PBE+D3(BJ) predicts that Sn3Se2S4 in P-1 has an atomic volume of 23.6 Å³ per atom.

r2SCAN gives TaAl in P4/mmm (remark: doubtful) a density of states N(E) averaged over approximately E_F ± 0.2 eV of 0.345 states/eV per atom.

PBEsol gives YAl3O6 in R3 (remark: doubtful) a hole effective mass m_h* harmonically averaged over directions of 1.039 m₀.

PBE gives V2MnSi in Fm-3m (remark: doubtful) an atomic volume of 12.7 Å³ per atom.

r2SCAN predicts that Rb2Pd3Te4 in Fddd has a calculated bandgap of 0.62 eV.

MACE-MPA-0 (machine-learned potential) gives PbSiGe2 in P-4m2 a lowest optical phonon frequency at Γ (imaginary shown as negative) of 22.76 cm-1.

PBE+U gives Te2V2O9 in Fdd2 a magnetic moment of 0.00 μ_B/atom.

PBE+D3(BJ) predicts that ScTaSe2Te2 in P3m1 has an atomic volume of 24.8 Å³ per atom.

SevenNet-l3i5 (machine-learned potential) predicts that YAlS3 in Pm-3m (pressurized to 2.5 GPa) (remark: without LO-TO splitting) has a highest optical phonon frequency at Γ of 436 cm-1.

PBEsol gives InGaS2 in P-6m2 a hole effective mass m_h* harmonically averaged over directions of 0.328 m₀.

PBEsol predicts that PtCdIn8 in C222 (keeping the NiCdIn8 lattice) has a density of states N(E) averaged over approximately E_F ± 0.2 eV of 0.426 states/eV per atom.

PBE+D3(BJ) predicts that VPt3SSe7 in P3m1 has an atomic volume of 19.7 Å³ per atom.

PBE gives CrVIrC2 in Pnnm a formation energy of 0.18 eV per atom.

PBEsol predicts that α-TeO2 ((100) in-plane biaxial strain of +1.5%) has an effective mass of electrons of 0.92 m₀.

PBEsol predicts that MgHg2Te3 in P3m1 (remark: doubtful: the gap is so narrow that the bands may be inverted) has an effective mass of electrons of 0.04 m₀.

PBEsol predicts that CuHfF6 in P-1 ([100], [010] shear strain component = +3%) (remark: doubtful) has a shear stress τ of 0.985 GPa.